With r2SCAN, we obtain for LaYCu2In6 (space group Amm2, orthorhombic) an enthalpy of formation of -0.42 eV/atom.
Calculations on TaRh2B4 (space group Immm, orthorhombic) (+0.75% uniaxial strain along [001]) with SOGGA11 yield an atomic volume of 9.7 Å³/atom.